Simulation summary

At the HSE level, neutral Ni on the In site (NiIn) in Ni<sub>4</sub>AuIn (F-43m) (24-atom host supercell, chemical potentials taken from the elemental phases) (remark: not the ground state; doubtful: it includes the strain energy of another functional's geometry) shows a formation energy of 1.4 eV.
According to GGA-PBEsol, a neutral Zn vacancy (VZn) in SrRuZnP (P4/nmm) (32-atom host supercell, chemical potentials taken from the elemental phases) (remark: doubtful) has a formation energy of 0.4 eV.
At the MACE-MPA-0 (machine-learned potential) level, neutral Se on the S site (SeS) in Sc<sub>4</sub>PSe<sub>2</sub>S (P2/m) (32-atom host supercell, chemical potentials taken from the elemental phases) shows a formation energy of 0.6 eV.
At the HSE level, a neutral Cs vacancy (VCs) (site 1 of 2) in Cs<sub>2</sub>Sn<sub>2</sub>O<sub>3</sub> (R-3m) (28-atom host supercell, chemical potentials taken from the elemental phases) (remark: doubtful: it includes the strain energy of another functional's geometry) shows a formation energy of 2.8 eV.
According to HSE, the neutral As self-interstitial (As<sub>i</sub>) in ordered Ga<sub>0.75</sub>Al<sub>0.25</sub>P<sub>0.5</sub>As<sub>0.5</sub> (Amm2) (32-atom host supercell, chemical potentials taken from the elemental phases) (remark: doubtful: it includes the strain energy of another functional's geometry) has a formation energy of 3.7 eV.
At the r2SCAN+D3(BJ) level, a neutral Ba vacancy (VBa) (9-fold site) in Ba<sub>2</sub>AlTe<sub>4</sub> (P2<sub>1</sub>/m) (28-atom host supercell, chemical potentials taken from the elemental phases) (remark: doubtful: it includes the strain energy of another functional's geometry) shows a formation energy of 6.0 eV.
At the rMS-RPBEl level, neutral As on the P site (AsP) (site 2 of 2) in La<sub>6</sub>As<sub>2</sub>P<sub>3</sub>S (C2/m) (36-atom host supercell, chemical potentials taken from the elemental phases) (remark: doubtful: it includes the strain energy of another functional's geometry) shows a formation energy of 0.1 eV.
At the HSE level, a neutral Al vacancy (site 1 of 6) in TiNbW2Al12 (Pmmm) (32-atom cell, from the pure elements) (remark: doubtful: it includes the strain energy of another functional's geometry) shows a formation energy of 0.8 eV.
At the r²SCAN level, a neutral Si vacancy (next to 1 Ge, 4 Si, 3 Ta and 2 Ti) in Ti2Ta2Ge3Si5 (C2) (24-atom cell, from the pure elements) shows a formation energy of 1.9 eV.
According to GGA-PBEsol, a neutral Cu vacancy (VCu) in PtCu<sub>6</sub> (R-3) (supercell of 28 atoms, under copper-rich conditions) has a formation energy of 1.3 eV.
According to GGA-PBEsol, a neutral Te vacancy (site 1 of 5) in La4BiTe7 (P-4m2) (24-atom cell, from the pure elements) (remark: doubtful) has a formation energy of 2.2 eV.
At the SG4 level, a neutral W vacancy (site 2 of 2) in NbW4MoC6 (P-6m2) (48-atom cell, from the pure elements) (remark: doubtful: it includes the strain energy of another functional's geometry) shows a formation energy of 6.5 eV.
According to TM, a neutral Sb vacancy (VSb) in YNi<sub>4</sub>Sb<sub>2</sub> (P4<sub>2</sub>/mnm) (28-atom host supercell, chemical potentials taken from the elemental phases) (remark: doubtful: it includes the strain energy of another functional's geometry) has a formation energy of 3.0 eV.
At the HSE level, a neutral Mo vacancy (VMo) (site 1 of 2) in ordered W<sub>0.2</sub>Mo<sub>0.8</sub>N (P-6m2) (40-atom host supercell, chemical potentials taken from the elemental phases) (remark: doubtful: it includes the strain energy of another functional's geometry) shows a formation energy of -1.0 eV.
According to mBEEF, neutral interstitial Xe (Xe<sub>i</sub>) in BaPbOsO<sub>6</sub> (P312) (27-atom host supercell, chemical potentials taken from the elemental phases) has a formation energy of 2.4 eV.
According to MACE-MPA-0 (machine-learned potential), neutral Pd on the S site (PdS) in β-Mn-type Pd<sub>3</sub>Ag<sub>2</sub>S (24-atom host supercell, chemical potentials taken from the elemental phases) has a formation energy of 2.1 eV.